Within PBE0@PBE, Sr<sub>2</sub>MgH<sub>6</sub>(10-10) in P-3m1, No. 164 (d<sub>slab</sub> = 4.7 Å) is found to have an ionization potential of 3.46 eV.
Ba<sub>2</sub>S<sub>3</sub>(110) in I4<sub>1</sub>md, No. 109 (d<sub>slab</sub> = 8.6 Å) was studied in PBE+D3(BJ), where its ionization potential equals 4.16 eV.